Simulation summary

elementary step RhF6* → RhF5* + F* on O-covered Rh(111) with 9.9 preadsorbed O atoms per nm², 1.01 nm² surface supercell / harmonic transition-state theory on rev-vdW-DF2 (remark: this method missed its lab check on clean surfaces' barriers; the layer rearranges into a higher form than its reference, and a lower one may exist; the barrier may be too high, as the path starts above the reactants' lowest state; the search may have missed a lower arrangement of the layer; no saddle was found on the path; may be too fast, as any rise to the separated fragments isn't counted) / log10 of the forward rate constant in s⁻¹ at 200 °C: -0.9 / log10 of the forward rate constant in s⁻¹ at 300 °C: 1.7 / log10 of the forward rate constant in s⁻¹ at 400 °C: 3.6